Calculated properties

HISS predicts that the (001) surface of TiSe2 (Fd-3m) (7.5 Å film) (remark: doubtful: it includes the strain energy of another functional's geometry) has an E_surf of 0.37 J m-2.